DFT results

formula; symmetry; functional; calculated smallest direct gap [eV]; observed
monoclinic Bi₂Te₃; C2/m; HSE06+D3(BJ); 0.687; Bi2Te3 (R-3m): smallest direct gap 0.18 eV